Calculated properties

otherwise H-covered Si(001)-2×1, reaction Si4H10(g) → Si2H5* + Si2H5* (dissociative adsorption) at the two atoms of one dimer (bare Si and bare Si), 2.36 nm² cell | transition-state theory on r2SCAN+rVV10 (remark: this method missed its lab check on barriers; a lower path may exist) | lg(r/s⁻¹) per free surface site, gas → TS, 1 Torr, 400 °C: -1.0 | lg(r/s⁻¹) per free surface site, gas → TS, 1 Torr, 600 °C: -0.6 | lg(r/s⁻¹) per free surface site, gas → TS, 1 Torr, 800 °C: -0.3 | lg(r/s⁻¹) per free surface site, gas → TS, 1 Torr, 1000 °C: 0.0 | log10 k_ads→TS (k in s⁻¹) at 400 °C: 7.1 | log10 k_ads→TS (k in s⁻¹) at 600 °C: 8.7